DFT results

| Compound | Space group | Method | Remark | Formation enthalpy [eV/atom] |
|---|---|---|---|---|
| ordered Rb0.5K0.5ZnAs | P-3m1 | PET-OMat-S (machine-learned potential) | - | -0.46 |
| Zn2SbBr | I-42d | r2SCAN+rVV10 | - | -0.40 |
| MgGa2TiO6 | R3 | MACE-MPA-0 (machine-learned potential) | - | -2.51 |
| Mo3AlCN | P-3m1 | r2SCAN+SOC | - | -0.11 |
| Cs2BaCl4 | I4/mmm | PBEsol+D3(BJ) | - | -2.30 |
| MgScPtRh | F-43m | optPBE-vdW | - | -0.99 |
| Mg4AgPt3Sb4 | P-43m | PET-OMAD-S (machine-learned potential) | - | -0.58 |
| Al6P2As3Sb | Pmm2 | PBEsol+D3(BJ) | doubtful: it includes the strain energy of another functional's geometry | -0.33 |
| ordered KLiTe0.5Se0.5 | Pmc21 | r2SCAN meta-GGA | - | -1.29 |
| ScNi6P4 | P-6m2 | r2SCAN-L | doubtful: it includes the strain energy of another functional's geometry | -0.65 |
| LaYPd2 | Amm2 | HSE06 hybrid DFT | doubtful: it includes the strain energy of another functional's geometry | -1.00 |
| CsRb2I3 | P-3m1 | DFT-LDA | - | -2.04 |